Simulation summary

crystal, symmetry, case, theory, remark, result
tetragonal PtGdSi, I41md, "(100) facet, 8.2 Å thin film", HSE06, doubtful: it includes the strain energy of another functional's geometry, surface energy 1.54 J/m²
tetragonal TiZrBa2O6, P4mm, "neutral V_O (next to 1 Ti and 1 Zr), calculated in a cell of 30 atoms", EV93, "doubtful: the moment doesn't fit the electron count, so bands are partly filled on this k-mesh", net spin moment of the cell 0.753 μB; largest spin moment on one atom 0.092 μB
TiWCo2Si4, P2/m, -, PET-OMat-S (machine-learned potential), -, volume 13.2 Å³ per atom
cubic CrRb3H6, Fm-3m, "neutral V_Cr, calculated in a cell of 40 atoms", optB86b-vdW+SOC, -, "net spin moment of the cell 8.001 μB; largest spin moment on one atom 2.741 μB; largest orbital moment on one atom, in size 0.014 μB"
Hf3MnN, Cmcm, "neutral Hf vacancy (site 1 of 2), 30-atom cell, from the pure elements", optPBE-vdW, doubtful: it includes the strain energy of another functional's geometry, formation energy 4.68 eV
tetragonal Ga2AgRh2, P4/mbm, "(100) facet, 10.6 Å thin film", HSE06, -, theoretical band gap 0.00 eV
orthorhombic Sn2Cu, Pnma, "(001) facet, 5.9 Å thin film", LDA, -, theoretical band gap 0.00 eV
orthorhombic Ga2AuPtLa, Cmme, "Ni_Pt, sublattice concentration 1/6", PBEsol, -, lattice constant a 6.188 Å; lattice constant b 6.149 Å; lattice constant c 10.26 Å; mean distance from the doped site to its 5 nearest neighbours 2.387 Å; change in volume per atom -1.138 %